Calculated properties

With r2SCAN+rVV10, we obtain for orthorhombic MnCaBaTe3 (space group Cmcm, No. 63) a hole eff. mass (b direction) of 1.1 m₀, a mh* (∥ c) of 2.5 m₀ and a hole eff. mass (a direction) of 2.7 m₀.